Computed values

With vdW-DF3-opt2, we obtain for a (110) surface slab of ZnAuPd₂ (about 9 Å thick, with Ag for the outermost Au) a calculated band-gap energy of 0.00 eV.
With PBEsol0, we obtain for Cd₂SnCaO₄ [Pmm2, no. 25] a calculated band-gap energy of 2.43 eV.
Calculations on ScYCSe [R3m, no. 160] with LDA yield a calculated band-gap energy of 0.00 eV.
Calculations on VGaO₄ [P2/c, no. 13] with mBJ yield a calculated band-gap energy of 2.45 eV.
Calculations on Ti2TaMn [P4/mmm] with r²SCAN yield a calculated band-gap energy of 0.00 eV.
Calculations on a sheet of CaThI6 [C2/m] (2 layers) with HISS+SOC yield a calculated band-gap energy of 3.77 eV.
Calculations on Sr₂PAt [R3̄m, no. 166] with HSE06 yield a calculated band-gap energy of 2.44 eV.
With r²SCAN, we obtain for GaS [I4/mcm, no. 140] a calculated band-gap energy of 0.38 eV. In experiments on GaS (P63/mmc), the band gap is 2.4 eV (approximate).
With PBEsol, we obtain for a (110) surface slab of Ni₄PtFeMn₄ (about 9 Å thick (on the ordered crystal's own axes), with Co for the outermost Mn) a calculated band-gap energy of 0.00 eV.
Calculations on Al₅Ru₆W [Cmmm, no. 65] with MGGAC yield a calculated band-gap energy of 0.00 eV.
Calculations on IrV₈(1 1 0) surface [I4/mmm, no. 139] (12.6 Å film) with HISS yield a calculated band-gap energy of 0.00 eV.
Calculations on SrLaTi2O6 [P4/mmm] with PBEsol+DMFT yield a calculated band-gap energy of 0.00 eV.
With HSE03, we obtain for AgCeSi₂(0 0 1) surface [Cmcm, no. 63] (8.3 Å film) a calculated band-gap energy of 0.00 eV.
With HISS, we obtain for K₂RbP(1 1 0) surface [Fm3̄m, no. 225] (8.4 Å film) a calculated band-gap energy of 0.64 eV.
Calculations on Zn₂AgSc(1 1 0) surface [F4̄3m, no. 216] (4.5 Å film) with HSE06 yield a calculated band-gap energy of 0.00 eV.
With HSE06, we obtain for MoCaBa₂O₆ [C2/m, no. 12] a calculated band-gap energy of 3.58 eV.